DFT results

With r²SCAN+rVV10 with HSE06 band edges, we obtain for trigonal Pr2O2Se(0001)/chalcopyrite CuBS2(110) (remark: 4f levels left out) a valence offset (film less substrate) of -0.15 eV and a conduction offset (film less substrate) of 0.12 eV. With r²SCAN+rVV10 with HSE06 band edges, we obtain for monoclinic ZrO2(11-1)/monoclinic TaON(11-1) a valence offset (film less substrate) of -1.18 eV and a conduction offset (film less substrate) of 0.94 eV. Calculations on corundum-type Cr2O3(01-12)/hexagonal GaN(11-20) with r²SCAN+rVV10 with HSE06 band edges yield a valence offset (film less substrate) of -0.51 eV and a conduction offset (film less substrate) of 0.83 eV. With r²SCAN+rVV10 with HSE06 band edges, we obtain for tetragonal AuI(001)/cubic GaAs(110) a valence offset (film less substrate) of -0.06 eV and a conduction offset (film less substrate) of 0.74 eV. With r²SCAN+rVV10 with HSE06 band edges, we obtain for tetragonal Ga2AsP(001) [zincblende (100)]/monoclinic As2Te3(001) a valence offset (film less substrate) of 0.22 eV and a conduction offset (film less substrate) of 1.31 eV. Calculations on monoclinic XeF4(100)/zinc-blende BN(110) with r²SCAN+rVV10 with HSE06 band edges yield a valence offset (film less substrate) of -0.40 eV and a conduction offset (film less substrate) of -1.54 eV. Calculations on GaSe(0001) [P6_3/mmc]/zircon GdVO4(100) with r²SCAN+rVV10 with HSE06 band edges (remark: 4f levels left out) yield a valence offset (film less substrate) of 3.02 eV and a conduction offset (film less substrate) of 0.35 eV. With r²SCAN+rVV10 with HSE06 band edges, we obtain for orthorhombic Ag5SbS4(010)/cubic AlP(110) a valence offset (film less substrate) of 0.42 eV and a conduction offset (film less substrate) of -0.37 eV. With r²SCAN+rVV10 with HSE06 band edges, we obtain for cubic Ge(110)/tetragonal ZnSnP2(110) (remark: not checked against measurements) a valence offset (film less substrate) of 0.91 eV and a conduction offset (film less substrate) of -0.14 eV. Calculations on Fd-3m Ge(100) on P4/nmm BaHfN2(001) with r²SCAN+rVV10 with HSE06 band edges yield a valence offset (film less substrate) of 2.05 eV and a conduction offset (film less substrate) of 0.57 eV. With r²SCAN+rVV10 with HSE06 band edges, we obtain for P-4m2 InGaP2(100) [zincblende (110)] on Fm-3m Tl2PtCl6(110) a valence offset (film less substrate) of 1.10 eV and a conduction offset (film less substrate) of 0.32 eV. With r²SCAN+rVV10 with HSE06 band edges, we obtain for P41212 MgAs4(101) on I4mm BaSrTi2O6(110) [perovskite (100)] a valence offset (film less substrate) of 2.62 eV and a conduction offset (film less substrate) of 0.72 eV. Calculations on tetragonal ZnSiAs2(110)/cubic GaAs(110) with r²SCAN+rVV10 (remark: not checked against measurements) yield a valence offset (film less substrate) of -0.10 eV and a conduction offset (film less substrate) of 0.31 eV. Calculations on hexagonal InN(0001)A/hexagonal YSF(0001) with r²SCAN+rVV10 with HSE06 band edges yield a valence offset (film less substrate) of 0.63 eV and a conduction offset (film less substrate) of -2.21 eV. Calculations on P-3m1 Ge2Sb2Te5(0001) on Cmcm TlI(001) with r²SCAN+rVV10 with HSE06 band edges yield a valence offset (film less substrate) of 0.78 eV. Calculations on P-31m CdAs2O6(10-12) on P4/nmm ThOTe(001) with r²SCAN+rVV10 with HSE06 band edges yield a valence offset (film less substrate) of -3.57 eV and a conduction offset (film less substrate) of 0.11 eV.